Calculated properties

Compound & Symmetry & System & Method & Remark & Result \\
\hline
polar orthorhombic (Pca21) ZrO2 with Ca on 3.12% of the cation sites and compensating vacancies on 1.56% of the O sites & - & (111) film at -1% biaxial strain, one quasi-random Zr31CaO63 cell, single domain, axis 1 the long one and 3 along the polarization as counted from fluorite & DFT (PBEsol) & not checked against measurements & stiffness tensor element c44 79 GPa; stiffness tensor element c55 80 GPa; stiffness tensor element c66 112 GPa \\
Si(100)-(2×1), with one OH and one H on each dimer, and every OH on the same side of the row versus amorphous HfO2 with 6.7 OH per nm² & - & initial uptake of MoO2Cl2 with no inhibitor, precursor at 10 Pa & transition-state theory on optB88-vdW//r2SCAN+rVV10 (no better than guessing on published processes) & r2SCAN+rVV10 missed its lab check on sticking probabilities; first steps on ideal surfaces, not a film's selectivity; one patch of a glass that a learned potential made; this approach missed its lab check on selectivity & log10 of the uptake rate on hydroxylated Si over that on HfO2 (250 °C) -2.5; log10 of the uptake rate on hydroxylated Si over that on HfO2 (400 °C) -3.0; log10 of the uptake rate on hydroxylated Si over that on HfO2 (550 °C) -3.3 \\
the aqueous equilibrium [Al(H2O)6]³⁺ + NCS⁻ ⇌ [Al(NCS)(H2O)5]²⁺ + H2O & - & ligand, in any protonation state: thiocyanate & r2SCAN-D4/SMD//B3LYP-D4 with 12 explicit outer waters & the same calculation in ωB97M-V/SMD missed its lab check; the method's mean absolute error on like measurements is 1.9 log units & log10 of the complex formation constant at 25 °C 0.9 \\
Ge (germanium) & - & divacancy (V2), at the measured lattice, charge -3, spin 1/2, about C1 symmetry, nucleus: Ge with 4 Ge at 2.45 to 2.52 Å, 2.52 Å from the atom with the most spin & hybrid DFT (HSE06) & probably depends on the cell's size; sensitive to the k-mesh; rough, as it's sensitive to the k-mesh; the isotropic part lacks core polarization & ⁷³Ge hyperfine principal value A1 (ordered by increasing magnitude) -18.0 MHz; ⁷³Ge hyperfine principal value A2 (ordered by magnitude) -18.8 MHz; ⁷³Ge principal hyperfine coupling constant (largest in magnitude) -25.8 MHz \\
H₃O⁺-mediated Si–O bond hydrolysis in Si(OSiH₃)₂(OCH₃)–OSiH₃ (SiO₂ cluster model) in aqueous solution & - & 3 further explicit waters, etchant at 1 mol/L, associative path & r2SCAN-D4/SMD//B3LYP-D4 & this method missed its lab check; the change with temperature is unreliable; probably too high, as the hydronium must stay beside the bond & log10 of the pseudo-first-order Eyring rate constant per bond in s⁻¹ at 80 °C and 1 mol/L etchant -1.5; log10 of the pseudo-first-order Eyring rate constant per bond in s⁻¹ at 160 °C and 1 mol/L etchant -0.7 \\
In-Ga-Zn oxide (amorphous, 4:2:3 metal atomic ratio) & - & Ga atom (with a share of the trapped electrons; neighbours O at 1.85, 1.85 and 1.87 Å; nearest metal In at 2.57 Å; 2.69 Å from the defect) at interstitial H (charge -1; as a hydroxyl; nearest metals Zn at 2.4 Å, Zn at 2.6 Å, Ga at 2.7 Å, In at 2.8 Å and In at 2.8 Å) & r2SCAN ΔSCF & not checked against measurements; a learned potential made the glass; metals trap two of the electrons, and in HSE06 such forms are almost never as stable as charge +1; without the cell's charged background, about 0.2 eV higher per unit of positive charge & Ga 2p binding energy relative to the average for gallium in the defect-free film -0.55 eV \\
Ca/Si co-substituted wurtzite AlN with cation-site fractions of 8.33% Ca and 8.33% Si & - & (0001) film at +2% biaxial strain, one quasi-random Al40Ca4Si4N48 cell, uniform polarization reversal through the layered hexagonal structure & r2SCAN+rVV10 & this method missed its lab check; real films switch at far lower fields & intrinsic coercive field for forward switching, from the steepest slope of the energy path 32.4 MV/cm; ideal coercive field from the steepest point of the switching energy profile, backward 32.8 MV/cm \\
polar orthorhombic (Pca21) HfO₂ with La on 6.25% of the cation sites and Ta on 6.25% of the cation sites & - & (001) film at -2% biaxial strain, one quasi-random Hf28La2Ta2O64 cell, single domain, axis 1 the long one and 3 along the polarization as counted from fluorite & r2SCAN+rVV10 & not checked against measurements & d33,eff of a clamped film along the film normal -2.49 pm/V \\
GaN (gallium mononitride) & - & F-on-N substitution complexed with a P-on-N substitution, charge 0 & DFT (r2SCAN) & - & Bader effective charge of an individual Ga atom at a distance of 3.3 Å from the defect center 1.22 e; Bader effective charge of an individual N atom at a distance of 3.3 Å from the defect center -1.60 e; Bader effective charge of an individual N atom at a distance of 3.5 Å from the defect center -1.60 e; Bader effective charge of an individual Ga atom at a distance of 3.8 Å from the defect center 1.43 e; Bader effective charge of an individual N atom at a distance of 3.9 Å from the defect center -1.61 e; Bader effective charge of an individual N atom at a distance of 4.0 Å from the defect center -1.61 e \\
Ir(cyclo[CCHCHCHCH])(CO)2 adsorbed on Si-terminated IrSi(011) (axes b < a < c) & - & - & rev-vdW-DF2 & - & largest C-O bond length inside the adsorbate 1.19 Å \\
a single Rh adatom on bare wurtzite ZnO(10-10) & - & - & r2SCAN+rVV10 & - & nearest-neighbour distance to O at the saddle point for the most facile hop 1.99 Å; height h at the TS of the most favorable hop, above the top atom of the clean surface 1.81 Å; Bader charge at the transition state for the most favourable hop 0.16 e; Hirshfeld spin moment (absolute value) of the diffusing adatom at the top of the lowest hopping barrier 1.07 μ_B \\
NbAl3 & I4/mmm & H trapped at a vacancy of Nb, H next to 4 Al & RPBE on rescaled r2SCAN geometries & not checked against measurements & binding energy Eb between the vacancy and the H interstitial (zero-point vibrations omitted, positive if binding is favourable) 0.22 eV; H–vacancy binding energy (relative to interstitial H, positive for attraction, with r2SCAN ZPE correction) 0.27 eV \\
TiSi (titanium monosilicide) & Pnma & 0.2 at.% excess Ti & PBEsol + transition-state theory with r2SCAN vibrations & the same calculation in r2SCAN missed its lab check on diffusion in compounds; leaves out a mechanism that could be faster; a lower path may exist & activation energy for net-transport (not tracer) diffusion of Ti along the b axis at 300 °C 1.34 eV; log₁₀(Db / cm² s⁻¹) for net Ti transport at 100 °C (non-tracer) -24.2; log₁₀(Db / cm² s⁻¹) for net Ti transport at 300 °C (non-tracer) -17.8; log₁₀(Db / cm² s⁻¹) for net Ti transport at 400 °C (non-tracer) -16.1 \\
AlN (wurtzite), Gd content 16.7% of cation sites & - & (0001) film at -2% biaxial strain, one quasi-random Al40Gd8N48 cell, uniform polarization reversal through the layered hexagonal structure & r2SCAN+rVV10 & not checked against measurements & switching barrier Eb 552.9 meV per formula unit; energy of the polarization-reversed state with respect to the starting state, for a fixed dopant arrangement 9.2 meV per formula unit \\
δ-phase ZnCl₂(100) & - & reaction Zn* + 2 Cl* + C2H6(g) → Zn vacancy + ZnCl(C2H5)(g) + HCl(g) at a top Zn atom (originally bonded to 4 Cl), 1.82 nm² cell & r2SCAN+rVV10 & this method missed its lab check on which materials etch & overall reaction energy, normalized per atom removed 4.05 eV \\
gaseous SbEt & - & name: ethylantimony & PBE0-D3(BJ)//ωB97X-D3(BJ) & not checked against measurements & ionisation energy (vertical) 7.92 eV; adiabatic ionization potential 7.84 eV; vertical electron affinity 0.95 eV; adiabatic electron affinity (AEA) 1.01 eV; VDE of the anion 1.00 eV \\